DFT results

compound & case & theory & remark & shortest O-Mo contact [Å] & average Bader charge of the O solute atoms [e] & average volume of the Voronoi polyhedra around the O solute atoms [Å3] \\
\hline
O at the asymmetric 52.2° grain boundary (3 -4 0)/(2 -11 10) (Σ75) in bcc Mo & lowest arrangement found, 5.37 solute atoms per nm² & r²SCAN & a lower structure may exist & 2.02 & -1.21 & 11.8 \\